PET-OMat-S (machine-learned potential) gives WSiC<sub>2</sub> (11-20) (R3m) (7.8 Å thin film) an E<sub>surf</sub> of 1.93 J/m².